Relaxed structures from a DFT study of Ga on Zn's site in MgZnO2 (Pmc21)

They can include metastable forms and reference structures, such as a clean host or a free molecule. Learned potentials proposed many of the starting structures, and made any amorphous part.

A periodic cell (GaMg16O32Zn15, charge +1), relaxed in r2SCAN with forces of up to 0.30 eV/Å left:
64
Lattice="-6.5291 5.614 5.1527 -6.5291 5.614 -5.1527 -6.5291 -5.614 5.1527" pbc="T T T"
Mg -6.524 4.651 -2.58
O -8.156 3.76 -1.993
O -4.898 3.756 -1.988
O -9.781 6.523 -1.973
Mg -9.787 0.95 -0.013
Mg -6.531 0.964 0.003
Mg -3.267 0.964 0.002
Zn -8.164 3.748 -0.002
Zn -4.899 3.745 0.003
Zn -11.428 3.768 -0.015
Mg -13.057 6.566 0.003
Mg -9.798 6.566 0.003
Zn -11.428 9.358 -0.002
O -8.174 1.863 0.593
O -4.899 1.865 0.594
O -13.052 4.686 0.611
O -9.803 4.686 0.61
O -6.535 4.702 0.594
O -11.427 7.476 0.586
O -13.057 10.32 0.607
O -11.428 1.856 0.705
Mg -9.802 -0.963 2.572
Mg -6.532 -0.961 2.569
Mg -3.264 -0.961 2.567
Zn -14.719 1.885 2.568
Ga -11.428 1.862 2.578
Zn -8.137 1.883 2.569
Zn -4.898 1.867 2.581
Mg -13.067 4.662 2.578
Mg -9.787 4.662 2.577
Mg -6.529 4.656 2.571
Zn -14.685 7.483 2.577
Zn -11.427 7.484 2.575
O -11.427 3.638 3.125
O -8.17 -1.853 3.161
O -4.898 -1.875 3.165
O -6.543 0.91 3.18
O -12.962 0.974 3.152
O -9.894 0.974 3.152
O -14.687 3.749 3.165
O -8.168 3.748 3.165
O -4.898 3.75 3.163
O -16.331 6.537 3.176
O -13.053 6.523 3.182
O -9.8 6.523 3.182
Mg -6.54 -4.664 5.14
Zn -8.162 -1.865 5.151
Mg -13.064 0.956 5.172
Mg -9.792 0.957 5.172
Zn -14.699 3.747 5.157
Zn -8.155 3.746 5.156
Zn -11.428 3.755 5.187
O -8.153 -3.751 5.745
O -9.791 -0.912 5.746
O -14.693 1.861 5.735
O -11.428 1.867 5.715
O -8.163 1.861 5.735
O -13.055 4.696 5.742
O -9.799 4.695 5.741
O -16.328 4.707 5.76
Mg -9.797 -0.958 7.723
Zn -14.699 1.87 7.73
Zn -11.428 1.863 7.711
O -13.054 0.923 8.329

A periodic cell (GaMg16O32Zn15, charge -1), relaxed in r2SCAN with forces of up to 0.29 eV/Å left:
64
Lattice="-6.5291 5.614 5.1527 -6.5291 5.614 -5.1527 -6.5291 -5.614 5.1527" pbc="T T T"
Mg -6.524 4.608 -2.603
Mg -9.795 4.703 -2.486
O -4.898 3.715 -1.995
O -8.172 3.796 -1.94
O -9.79 6.575 -1.911
Mg -6.446 0.824 -0.141
Mg -3.35 0.826 -0.14
Mg -9.753 0.896 -0.011
Zn -8.148 3.694 0.04
Zn -4.899 3.696 -0.008
Zn -11.43 9.317 -0.032
Zn -11.428 3.68 0.054
Mg -13.08 6.566 0.064
Mg -9.775 6.565 0.064
O -11.427 1.742 0.552
O -8.104 1.795 0.565
O -4.898 1.824 0.574
O -13.056 4.669 0.623
O -9.799 4.667 0.623
O -6.517 4.691 0.592
O -11.427 7.456 0.591
O -13.061 10.253 0.578
Ga -11.427 2.026 2.534
Zn -14.812 7.574 2.519
Mg -9.801 -1.007 2.551
Zn -14.689 1.861 2.555
Zn -8.166 1.859 2.553
Zn -4.898 1.857 2.56
Mg -12.997 4.727 2.616
Mg -9.859 4.727 2.615
Mg -6.544 4.658 2.563
Zn -11.427 7.408 2.595
Mg -6.53 -0.911 2.667
O -13.213 6.673 3.044
O -9.642 6.671 3.045
O -13 0.891 3.099
O -9.855 0.889 3.1
O -14.653 3.764 3.14
O -8.203 3.763 3.138
O -4.898 3.753 3.132
O -4.898 -1.862 3.213
O -8.153 -1.82 3.213
O -6.535 0.961 3.241
O -16.35 6.524 3.174
O -11.428 4.965 3.759
Mg -6.573 -4.717 5.14
Mg -13.032 0.931 5.089
Mg -9.823 0.931 5.09
Zn -14.665 3.734 5.135
Zn -8.192 3.734 5.133
Zn -8.177 -1.919 5.193
Zn -11.427 3.764 5.236
O -8.22 -3.818 5.719
O -9.809 -0.924 5.744
O -14.632 1.851 5.68
O -11.428 1.868 5.726
O -8.223 1.852 5.681
O -16.326 4.639 5.732
O -13.133 4.669 5.891
O -9.722 4.67 5.89
Mg -9.782 -0.956 7.715
Zn -11.428 1.879 7.73
Zn -14.573 1.959 7.671
O -13.035 0.91 8.326

A periodic cell (GaMg40O80Zn39, charge +1), relaxed in r2SCAN:
160
Lattice="13.0582 0 0 6.5291 5.614 -10.3053 6.5291 11.228 5.1527" pbc="T T T"
Mg 6.533 4.643 -7.726
Mg 9.789 4.643 -7.726
Mg 13.057 4.654 -7.73
Mg 16.323 4.655 -7.73
Ga 8.161 7.481 -7.719
Zn 11.459 7.505 -7.733
Zn 14.687 7.484 -7.721
Zn 17.92 7.504 -7.732
Mg 9.805 10.286 -7.722
Mg 13.06 10.278 -7.724
Mg 16.318 10.278 -7.724
Mg 19.574 10.285 -7.721
O 21.219 9.268 -7.172
O 13.043 6.527 -7.119
O 16.333 6.528 -7.119
O 6.618 6.581 -7.144
O 9.703 6.581 -7.143
O 11.417 9.365 -7.134
O 14.689 9.364 -7.136
O 17.961 9.365 -7.134
O 13.054 12.147 -7.119
O 16.32 12.146 -7.119
O 19.593 12.139 -7.117
O 22.841 12.14 -7.117
Zn 14.69 3.747 -5.161
Zn 14.688 14.97 -5.154
Zn 17.952 14.975 -5.15
Zn 4.884 3.74 -5.143
Zn 8.159 3.735 -5.137
Zn 11.435 3.741 -5.143
Mg 6.523 6.564 -5.12
Mg 9.796 6.565 -5.12
Mg 13.06 6.566 -5.143
Mg 16.317 6.566 -5.142
Zn 8.159 9.364 -5.099
Zn 11.433 9.362 -5.137
Zn 14.686 9.36 -5.143
Zn 17.941 9.362 -5.138
Mg 13.059 12.191 -5.146
Mg 16.321 12.191 -5.146
Mg 19.586 12.196 -5.143
Mg 22.851 12.197 -5.144
Zn 21.216 14.976 -5.149
Zn 24.481 14.975 -5.15
O 6.524 4.697 -4.557
O 9.795 4.697 -4.557
O 8.16 7.475 -4.582
O 11.423 7.473 -4.575
O 14.688 7.474 -4.564
O 17.955 7.473 -4.575
O 9.788 10.311 -4.562
O 19.589 10.31 -4.562
O 11.427 13.097 -4.556
O 14.69 13.097 -4.554
O 17.953 13.097 -4.556
O 21.219 13.096 -4.558
O 13.063 4.695 -4.543
O 16.315 4.695 -4.542
O 13.056 10.316 -4.544
O 16.319 10.316 -4.544
O 13.061 15.935 -4.534
O 16.316 15.936 -4.535
O 19.583 15.928 -4.546
O 22.851 15.928 -4.546
Zn 4.901 1.866 -2.574
Zn 8.164 1.865 -2.565
Zn 11.431 1.866 -2.575
Zn 14.694 1.859 -2.605
Mg 6.528 4.651 -2.577
Mg 9.794 4.653 -2.577
Mg 13.059 4.652 -2.574
Mg 16.32 4.653 -2.573
Zn 8.156 7.485 -2.567
Zn 11.428 7.486 -2.574
Zn 14.685 7.489 -2.572
Zn 17.945 7.485 -2.574
Mg 9.798 10.276 -2.576
Mg 13.06 10.277 -2.568
Mg 16.32 10.277 -2.568
Mg 19.583 10.275 -2.576
Zn 11.437 13.102 -2.565
Zn 14.696 13.095 -2.563
Zn 17.957 13.102 -2.565
Zn 21.226 13.099 -2.568
O 4.894 3.749 -1.984
O 11.427 3.749 -1.985
O 14.69 3.732 -1.972
O 8.161 3.752 -1.986
O 6.526 6.529 -1.985
O 9.79 6.53 -1.985
O 13.056 6.524 -1.973
O 16.317 6.525 -1.973
O 8.161 9.369 -2.002
O 11.427 9.366 -1.991
O 14.69 9.367 -1.984
O 17.954 9.365 -1.991
O 9.802 12.148 -1.98
O 19.588 12.148 -1.98
O 13.063 12.15 -1.964
O 16.327 12.15 -1.964
O 11.431 14.998 -1.981
O 14.69 14.989 -1.977
O 17.948 14.997 -1.981
O 21.219 14.987 -1.993
Mg 3.276 0.944 -0.009
Mg 13.049 0.944 -0.009
Mg 6.53 0.955 0.002
Mg 9.795 0.956 0.003
Zn 4.905 3.75 -0.001
Zn 8.164 3.745 0.004
Zn 11.421 3.75 -0.002
Zn 14.692 3.774 -0.007
Mg 6.528 6.571 -0.005
Mg 9.795 6.571 -0.004
Mg 13.058 6.57 0
Mg 16.322 6.57 0
Zn 8.167 9.361 -0.002
Zn 11.431 9.357 0.005
Zn 14.695 9.358 0.008
Zn 17.958 9.358 0.005
Mg 9.798 12.181 -0.008
Mg 13.061 12.182 0.008
Mg 16.326 12.183 0.009
Mg 19.589 12.181 -0.009
O 4.885 1.86 0.6
O 8.162 1.859 0.597
O 11.44 1.86 0.6
O 3.26 4.687 0.618
O 6.528 4.696 0.607
O 9.797 4.696 0.607
O 13.064 4.686 0.618
O 8.161 7.476 0.581
O 11.429 7.472 0.591
O 14.69 7.47 0.592
O 17.953 7.472 0.59
O 9.797 10.313 0.6
O 13.061 10.309 0.607
O 16.327 10.31 0.607
O 19.592 10.312 0.6
O 11.425 13.088 0.591
O 14.693 13.087 0.597
O 17.962 13.089 0.591
O 21.223 13.09 0.573
O 1.634 1.856 0.703
Zn 4.894 7.485 2.58
Zn 8.157 7.484 2.573
Zn 11.423 7.485 2.581
Zn 14.687 7.495 2.58
Mg 6.531 10.268 2.571
Mg 9.792 10.268 2.572
Mg 13.056 10.271 2.579
Mg 16.324 10.272 2.58
O 8.161 9.367 3.167
O 11.423 9.367 3.169
O 14.69 9.37 3.168
O 17.957 9.367 3.169
O 9.786 12.147 3.188
O 13.056 12.145 3.186
O 16.33 12.146 3.186
O 19.601 12.146 3.189

A periodic cell (GaMg16O32Zn15, charge +1), relaxed in HSE06 with forces of up to 0.16 eV/Å left:
64
Lattice="-6.5291 5.614 5.1527 -6.5291 5.614 -5.1527 -6.5291 -5.614 5.1527" pbc="T T T"
Mg -6.526 4.64 -2.583
O -8.158 3.762 -1.988
O -4.899 3.76 -1.98
O -9.778 6.519 -1.976
Mg -9.783 0.95 -0.014
Mg -6.529 0.964 0.001
Mg -3.268 0.964 0
Zn -8.163 3.743 0
Zn -4.898 3.738 0.009
Zn -11.427 3.775 -0.011
Mg -13.057 6.57 0.004
Mg -9.799 6.57 0.003
Zn -11.427 9.352 -0.003
O -8.172 1.859 0.595
O -4.898 1.859 0.602
O -13.056 4.688 0.605
O -9.799 4.689 0.607
O -6.534 4.704 0.589
O -11.428 7.474 0.59
O -13.055 10.321 0.605
O -11.428 1.856 0.699
Mg -9.8 -0.974 2.571
Mg -6.53 -0.965 2.565
Mg -3.267 -0.966 2.567
Zn -14.72 1.889 2.568
Ga -11.427 1.877 2.575
Zn -8.134 1.89 2.568
Zn -4.899 1.865 2.587
Mg -13.078 4.664 2.573
Mg -9.778 4.663 2.575
Mg -6.526 4.658 2.571
Zn -14.684 7.487 2.576
Zn -11.428 7.492 2.576
O -12.96 0.966 3.146
O -9.894 0.966 3.146
O -11.429 3.656 3.127
O -8.167 -1.852 3.164
O -4.899 -1.876 3.172
O -6.548 0.905 3.178
O -4.899 3.749 3.164
O -14.692 3.751 3.168
O -8.162 3.751 3.169
O -16.33 6.539 3.175
O -13.053 6.524 3.179
O -9.803 6.524 3.178
Mg -6.543 -4.664 5.139
Zn -8.165 -1.87 5.152
Mg -13.063 0.96 5.172
Mg -9.792 0.96 5.171
Zn -14.702 3.745 5.159
Zn -11.427 3.747 5.189
Zn -8.154 3.745 5.159
O -8.154 -3.755 5.748
O -9.792 -0.909 5.744
O -14.692 1.859 5.736
O -11.427 1.862 5.719
O -8.164 1.859 5.736
O -13.055 4.694 5.737
O -9.801 4.695 5.739
O -16.33 4.708 5.759
Mg -9.799 -0.956 7.725
Zn -14.7 1.873 7.729
Zn -11.428 1.865 7.71
O -13.054 0.925 8.329

A periodic cell (GaMg16O32Zn15, net moment 1 μB), relaxed in HSE06 with forces of up to 0.19 eV/Å left:
64
Lattice="-6.5291 5.614 5.1527 -6.5291 5.614 -5.1527 -6.5291 -5.614 5.1527" pbc="T T T"
Mg -6.523 4.652 -2.581
O -8.154 3.761 -1.993
O -4.899 3.755 -1.987
O -9.781 6.523 -1.974
Mg -9.786 0.951 -0.011
Mg -6.529 0.961 0.001
Mg -3.268 0.962 0.001
Zn -8.166 3.749 -0.003
Zn -4.898 3.744 0.005
Zn -11.427 3.771 -0.012
Mg -13.058 6.569 0.001
Mg -9.797 6.569 0.001
Zn -11.427 9.358 -0.004
O -8.17 1.863 0.59
O -4.899 1.864 0.594
O -13.054 4.694 0.61
O -9.801 4.694 0.61
O -6.534 4.703 0.595
O -11.428 7.477 0.585
O -13.056 10.321 0.607
O -11.427 1.858 0.706
Mg -9.803 -0.962 2.572
Mg -6.534 -0.96 2.569
Mg -3.263 -0.96 2.569
Zn -14.712 1.881 2.568
Ga -11.428 1.862 2.577
Zn -8.144 1.881 2.568
Zn -4.899 1.862 2.582
Mg -13.069 4.659 2.576
Mg -9.786 4.659 2.577
Mg -6.528 4.657 2.572
Zn -14.685 7.484 2.577
Zn -11.428 7.484 2.574
O -11.428 3.636 3.123
O -8.171 -1.853 3.16
O -4.899 -1.87 3.165
O -6.545 0.909 3.179
O -12.959 0.97 3.153
O -9.896 0.97 3.152
O -14.691 3.75 3.164
O -8.164 3.75 3.164
O -4.899 3.748 3.161
O -16.328 6.533 3.178
O -13.053 6.52 3.18
O -9.802 6.52 3.18
Mg -6.54 -4.663 5.143
Zn -8.161 -1.865 5.15
Mg -13.063 0.957 5.173
Mg -9.792 0.957 5.172
Zn -14.699 3.747 5.156
Zn -8.157 3.747 5.156
Zn -11.427 3.751 5.181
O -8.156 -3.751 5.742
O -9.792 -0.91 5.747
O -14.692 1.862 5.736
O -11.427 1.865 5.721
O -8.163 1.861 5.736
O -13.055 4.697 5.743
O -9.8 4.697 5.743
O -16.328 4.708 5.759
Mg -9.798 -0.957 7.724
Zn -14.699 1.87 7.73
Zn -11.428 1.865 7.716
O -13.056 0.92 8.331

A periodic cell (GaMg16O32Zn15, charge -1), relaxed in HSE06:
64
Lattice="-6.5291 5.614 5.1527 -6.5291 5.614 -5.1527 -6.5291 -5.614 5.1527" pbc="T T T"
Mg -6.524 4.603 -2.603
Mg -9.792 4.7 -2.484
O -4.898 3.719 -1.992
O -8.171 3.785 -1.944
O -9.787 6.574 -1.915
Mg -6.441 0.825 -0.136
Mg -3.355 0.826 -0.136
Mg -9.753 0.896 -0.011
Zn -8.152 3.698 0.035
Zn -4.899 3.704 -0.008
Zn -11.427 9.322 -0.032
Zn -11.427 3.687 0.062
Mg -13.079 6.566 0.062
Mg -9.776 6.566 0.062
O -11.427 1.74 0.559
O -8.108 1.8 0.563
O -4.899 1.833 0.578
O -13.058 4.672 0.62
O -9.797 4.672 0.621
O -6.519 4.694 0.589
O -11.428 7.46 0.591
O -13.062 10.251 0.576
Mg -9.802 -1.011 2.549
Zn -14.685 1.86 2.548
Zn -8.17 1.86 2.547
Ga -11.427 2.027 2.535
Zn -14.804 7.559 2.521
Zn -4.899 1.853 2.562
Mg -12.991 4.715 2.617
Mg -9.865 4.715 2.618
Mg -6.544 4.657 2.561
Zn -11.428 7.418 2.594
Mg -6.534 -0.914 2.669
O -13.204 6.665 3.046
O -9.651 6.665 3.046
O -12.994 0.886 3.096
O -9.861 0.886 3.095
O -4.899 3.75 3.132
O -14.656 3.76 3.139
O -8.199 3.76 3.14
O -4.899 -1.859 3.221
O -8.155 -1.829 3.208
O -6.54 0.96 3.237
O -16.353 6.523 3.172
O -11.428 4.971 3.759
Mg -6.573 -4.718 5.142
Mg -13.026 0.938 5.09
Mg -9.829 0.938 5.09
Zn -14.662 3.733 5.132
Zn -8.193 3.733 5.132
Zn -8.175 -1.916 5.187
Zn -11.428 3.783 5.242
O -8.218 -3.813 5.716
O -9.807 -0.92 5.741
O -14.633 1.85 5.682
O -11.428 1.879 5.731
O -8.223 1.85 5.682
O -16.322 4.637 5.729
O -13.137 4.671 5.895
O -9.718 4.672 5.895
Mg -9.782 -0.957 7.713
Zn -14.58 1.944 7.674
Zn -11.427 1.885 7.732
O -13.031 0.909 8.325

A periodic cell (GaMg16O32Zn15, charge +1), relaxed in DD-RSH-CAM with forces of up to 0.11 eV/Å left:
64
Lattice="-6.5291 5.614 5.1527 -6.5291 5.614 -5.1527 -6.5291 -5.614 5.1527" pbc="T T T"
Mg -6.522 4.648 -2.583
O -8.155 3.768 -1.995
O -4.899 3.763 -1.986
O -9.777 6.524 -1.971
Mg -9.78 0.941 -0.005
Mg -6.527 0.952 0.001
Mg -3.269 0.952 0
Zn -8.16 3.746 -0.002
Zn -4.898 3.738 0.008
Zn -11.427 3.777 -0.008
Mg -13.058 6.563 0.004
Mg -9.797 6.563 0.003
Zn -11.427 9.352 -0.005
O -8.168 1.856 0.588
O -4.898 1.854 0.594
O -13.058 4.688 0.609
O -9.798 4.689 0.611
O -6.532 4.706 0.595
O -11.428 7.469 0.584
O -13.055 10.318 0.61
O -11.428 1.853 0.708
Mg -9.804 -0.966 2.571
Mg -6.532 -0.955 2.569
Mg -3.265 -0.955 2.57
Zn -14.717 1.89 2.565
Ga -11.426 1.873 2.573
Zn -8.138 1.891 2.565
Zn -4.899 1.865 2.584
Mg -13.079 4.666 2.571
Mg -9.777 4.665 2.573
Mg -6.525 4.67 2.573
Zn -14.684 7.486 2.576
Zn -11.428 7.488 2.574
O -12.95 0.975 3.146
O -9.904 0.975 3.146
O -11.429 3.643 3.116
O -4.899 -1.869 3.169
O -8.17 -1.846 3.157
O -6.55 0.909 3.182
O -14.694 3.755 3.162
O -8.16 3.755 3.162
O -4.899 3.754 3.157
O -16.33 6.544 3.188
O -13.053 6.519 3.182
O -9.803 6.52 3.182
Mg -6.546 -4.673 5.147
Zn -8.167 -1.868 5.15
Mg -13.059 0.955 5.172
Mg -9.796 0.954 5.171
Zn -14.701 3.745 5.156
Zn -11.427 3.744 5.187
Zn -8.155 3.746 5.157
O -8.157 -3.757 5.741
O -9.794 -0.907 5.749
O -14.689 1.854 5.73
O -11.427 1.858 5.719
O -8.166 1.855 5.73
O -13.053 4.69 5.744
O -9.803 4.691 5.746
O -16.33 4.705 5.764
Mg -9.8 -0.944 7.727
Zn -14.7 1.871 7.728
Zn -11.427 1.866 7.713
O -13.053 0.929 8.341

A periodic cell (GaMg16O32Zn15, charge -1), relaxed in DD-RSH-CAM:
64
Lattice="-6.5291 5.614 5.1527 -6.5291 5.614 -5.1527 -6.5291 -5.614 5.1527" pbc="T T T"
Mg -6.527 4.601 -2.6
Mg -9.789 4.7 -2.492
O -4.898 3.72 -1.999
O -8.174 3.781 -1.953
O -9.783 6.569 -1.924
Mg -6.445 0.827 -0.132
Mg -3.352 0.828 -0.131
Mg -9.755 0.888 -0.017
Zn -8.155 3.708 0.031
Zn -4.899 3.707 -0.011
Mg -13.078 6.561 0.049
Mg -9.777 6.561 0.049
Zn -11.427 9.324 -0.031
Zn -11.428 3.693 0.067
O -11.427 1.727 0.564
O -8.124 1.806 0.562
O -4.899 1.831 0.572
O -13.057 4.681 0.627
O -9.798 4.68 0.627
O -6.518 4.696 0.592
O -11.428 7.456 0.582
O -13.06 10.253 0.584
Zn -14.677 1.863 2.548
Zn -8.179 1.863 2.548
Ga -11.427 1.987 2.528
Zn -14.796 7.547 2.525
Mg -9.8 -1.013 2.552
Zn -4.899 1.852 2.56
Mg -12.997 4.735 2.622
Mg -9.859 4.735 2.622
Mg -6.542 4.661 2.558
Zn -11.428 7.413 2.591
Mg -6.538 -0.914 2.661
O -12.984 0.875 3.099
O -9.871 0.874 3.1
O -14.662 3.768 3.143
O -8.193 3.768 3.143
O -4.898 3.751 3.129
O -13.201 6.67 3.06
O -9.654 6.67 3.061
O -4.899 -1.854 3.22
O -8.152 -1.833 3.2
O -6.544 0.955 3.229
O -16.354 6.52 3.173
O -11.428 4.963 3.747
Mg -6.571 -4.726 5.136
Mg -13.026 0.938 5.096
Mg -9.829 0.938 5.096
Zn -14.663 3.733 5.137
Zn -8.191 3.733 5.137
Zn -8.171 -1.907 5.184
Zn -11.428 3.802 5.248
O -8.202 -3.808 5.715
O -9.808 -0.919 5.744
O -14.637 1.847 5.68
O -8.219 1.847 5.68
O -11.428 1.877 5.736
O -16.324 4.638 5.736
O -13.136 4.677 5.893
O -9.719 4.677 5.892
Mg -9.784 -0.952 7.711
Zn -14.588 1.933 7.678
Zn -11.427 1.883 7.737
O -13.03 0.906 8.326

A periodic cell (GaMg16O32Zn15, net moment 1 μB), relaxed in DD-RSH-CAM:
64
Lattice="-6.5291 5.614 5.1527 -6.5291 5.614 -5.1527 -6.5291 -5.614 5.1527" pbc="T T T"
Mg -6.523 4.65 -2.582
O -8.157 3.767 -1.996
O -4.899 3.76 -1.989
O -9.781 6.523 -1.968
Mg -9.78 0.939 -0.007
Mg -6.528 0.952 0.001
Mg -3.269 0.952 0.001
Zn -8.161 3.748 -0.002
Zn -4.898 3.743 0.007
Zn -11.427 3.774 -0.008
Mg -13.058 6.561 0.003
Mg -9.797 6.561 0.003
Zn -11.427 9.357 -0.006
O -8.169 1.857 0.586
O -4.898 1.858 0.589
O -13.056 4.69 0.611
O -9.799 4.691 0.611
O -6.532 4.706 0.598
O -11.428 7.472 0.58
O -13.055 10.319 0.613
O -11.428 1.85 0.703
Mg -9.803 -0.964 2.571
Mg -6.531 -0.953 2.569
Mg -3.266 -0.953 2.569
Zn -14.717 1.886 2.567
Ga -11.428 1.87 2.574
Zn -8.138 1.886 2.567
Zn -4.899 1.863 2.582
Mg -13.078 4.669 2.571
Mg -9.777 4.669 2.571
Mg -6.527 4.669 2.573
Zn -14.686 7.483 2.576
Zn -11.428 7.484 2.572
O -12.957 0.971 3.15
O -9.898 0.971 3.15
O -11.428 3.648 3.119
O -4.898 -1.867 3.167
O -8.169 -1.847 3.156
O -6.546 0.909 3.184
O -14.693 3.756 3.161
O -8.162 3.756 3.161
O -4.899 3.755 3.155
O -16.33 6.539 3.188
O -13.053 6.521 3.184
O -9.803 6.521 3.184
Mg -6.546 -4.675 5.145
Zn -8.165 -1.866 5.15
Mg -13.06 0.952 5.172
Mg -9.795 0.952 5.172
Zn -14.699 3.747 5.157
Zn -11.427 3.747 5.188
Zn -8.156 3.747 5.157
O -8.157 -3.757 5.739
O -14.69 1.855 5.729
O -11.428 1.858 5.72
O -8.165 1.855 5.729
O -13.055 4.695 5.747
O -9.8 4.695 5.747
O -9.794 -0.908 5.751
O -16.329 4.705 5.765
Mg -9.799 -0.945 7.725
Zn -14.698 1.869 7.729
Zn -11.428 1.865 7.715
O -13.054 0.925 8.34
